DFT results

AuBi2Pd3Sb6 in R-3, (0001) slab, slab thickness = 7.4 Å | OFR2 | calculated bandgap: 0.00 eV
BaFeP2Rh in I-4m2, (100) slab, slab thickness = 3.8 Å | PBEsol+DMFT | calculated bandgap: 0.00 eV